DFT results

[HSE06 (relaxed in HSE06) + transition-state theory with r²SCAN prefactors] pair of hydrogen atoms in a single oxygen vacancy in a-InGaZnO4 at a low density of 5.24 g/cm³, mean over sites (remark: a learned potential made the glass; not checked against measurements): log10 rate constant (s⁻¹) for the lowest-barrier formation of H2 from two metal-bound H, q = 0, T = 100 °C = -4.9, log10 rate constant (s⁻¹) for the lowest-barrier formation of H2 from two metal-bound H, q = 0, T = 250 °C = 0.2, log10 rate constant (s⁻¹) for the lowest-barrier formation of H2 from two metal-bound H, q = 0, T = 400 °C = 3.1